Simulation summary

- gaseous WOCl4(PMe3), name: tetrachlorooxo(trimethylphosphine)tungsten: ωB97M-V//ωB97X-D3(BJ) W 5d share of the extra electron's orbital in the relaxed anion 68 %, Cl 3p share of the extra electron's orbital in the relaxed anion 28 %, root-mean-square radius of the extra electron's orbital in the relaxed anion 1.8 Å
- gaseous HCN: PBE0-D3(BJ) C-H distance 1.07 Å, C-N distance 1.15 Å
- gas-phase dissociative ionization e⁻ + Al(hfac) → Al + hfac⁺ (rearranged) + 2 e⁻, hfac: hexafluoroacetylacetonato: r²SCAN-D4//ωB97X-D3(BJ) (remark: not checked against measurements) thermochemical threshold energy at 0 K 15.25 eV
- gas-phase reaction Ta(NtBu)(NEtMe)3 + SiH4 → Ta(NtBu)H(NEtMe)2 + SiH3(NEtMe): transition-state theory on ωB97M-V//PBE0-D3(BJ) (remark: not checked against measurements; the saddle lies below the separated products) log10 of the rate per molecule in s⁻¹ under 100 Pa of the co-reactant (200 °C) -3.8, log10 of the rate per molecule in s⁻¹ under 100 Pa of the co-reactant (300 °C) -2.9, log10 of the rate per molecule in s⁻¹ under 100 Pa of the co-reactant (400 °C) -2.3